DFT results

hybrid DFT (HSE06) gives Al substituting for Ge in MgLa2GeO6 [R-3] (1 in 4) (remark: doubtful: it includes the strain energy of another functional's geometry) a substitutional energy of -0.51 eV. DFT (PBEsol) gives Zn replacing Ni in Cu1 Ni1 Pd4 Sn2 [No. 47] (substitution level 1/4) a substitutional energy of 0.29 eV. hybrid DFT (HSE06) predicts that Ge replacing Sb in La3 O3 Sb1 [No. 2] (substitution level 1/4) (remark: doubtful: it includes the strain energy of another functional's geometry) has a substitutional energy of 1.65 eV. DFT-LDA gives Ge replacing Al (next to 1 As and 3 P) in Al3 As1 B2 P4 [No. 8] (substitution level 1/21) (remark: doubtful: it includes the strain energy of another functional's geometry) a substitutional energy of 1.45 eV. SevenNet-l3i5 (machine-learned potential) gives Zn substituting for Al (site 3 of 4) in NbMoCoAl9 [P312] (1 in 27) a substitutional energy of 0.36 eV. DFT (PBEsol) predicts that Pb substituting for In in InNbO4 [C2/m] (1 in 6) has a substitutional energy of 2.47 eV. hybrid DFT (HSE06) predicts that Zr substituting for Hf in HfNb5C3N3 [P3m1] (1 in 4) has a substitutional energy of 0.07 eV. DFT (PBEsol) predicts that Mg substituting for Ca in CaTeO4 [P2/c] (1 in 8) has a substitutional energy of 1.44 eV. DFT (PBEsol) predicts that O replacing N (next to 4 Ga) in Al1 Ga4 N5 [No. 44] (substitution level 1/25) has a substitutional energy of -0.78 eV. DFT-LDA predicts that Re substituting for Ga in hexagonal YGaO3 [P63cm] (1 in 6) (remark: doubtful: it includes the strain energy of another functional's geometry) has a substitutional energy of 4.73 eV. vdW-DF-cx gives O substituting for N (next to 1 Ge and 3 Si) in ZrGe2Si3N8 [Imm2] (1 in 16) (remark: doubtful: it includes the strain energy of another functional's geometry) a substitutional energy of -0.92 eV. MS0 predicts that Re substituting for Zn in stannite Cu2ZnGeS4 [I-42m] (1 in 5) (remark: doubtful: it includes the strain energy of another functional's geometry) has a substitutional energy of 4.32 eV. DFT (PBEsol) predicts that O replacing C (site 1 of 3) in C1 Hf1 N1 Ti1 [No. 99] (substitution level 1/12) has a substitutional energy of -3.69 eV. hybrid DFT (HSE06) predicts that Ag replacing Cu in Ca2 Cu1 Ga4 Pt3 [No. 115] (substitution level 1/4) has a substitutional energy of 0.13 eV. SCAN predicts that Mn replacing Si in CdI2-type silicon disulfide [No. 164] (substitution level 1/9) (remark: doubtful: it includes the strain energy of another functional's geometry) has a substitutional energy of -0.56 eV. TM predicts that Nb replacing Sc in In1 Pt2 Sc1 Sr1 [No. 119] (substitution level 1/5) (remark: doubtful: it includes the strain energy of another functional's geometry) has a substitutional energy of 1.67 eV. PET-OMAD-S (machine-learned potential) predicts that Ge replacing As (next to 6 Zr) in As2 Hf1 Sb2 Zr3 [No. 156] (substitution level 1/8) has a substitutional energy of 0.62 eV. DFT (PBEsol) predicts that K substituting for Ca in CaSnO3 [R-3] (1 in 6) has a substitutional energy of 5.32 eV. DFT-LDA gives Zn substituting for Ga (site 1 of 4) in Ga2AlAsSb2 [Pm] (1 in 8) (remark: doubtful: it includes the strain energy of another functional's geometry) a substitutional energy of 0.53 eV. optB86b-vdW predicts that Sn replacing Ga (next to 4 Sb) in Ga5 P1 Sb4 [No. 82] (substitution level 1/20) (remark: doubtful: it includes the strain energy of another functional's geometry) has a substitutional energy of 0.62 eV. hybrid DFT (HSE06) predicts that Mn replacing Ir in Ir4 Ni1 [No. 12] (substitution level 1/24) (remark: doubtful: it includes the strain energy of another functional's geometry) has a substitutional energy of -2.64 eV. DFT (PBEsol) gives Si replacing Nb in NbB2 (niobium diboride) [No. 164] (substitution level 1/18) a substitutional energy of 4.70 eV. DFT (PBEsol) predicts that S replacing F in Rb2ZrF6 (rubidium hexafluorozirconate) [No. 164] (substitution level 1/18) has a substitutional energy of 5.59 eV. hybrid DFT (HSE06) gives B substituting for C (next to 3 Ti and 3 Zr) in Zr2Ti2VC5 [R-3m] (1 in 20) a substitutional energy of 1.19 eV.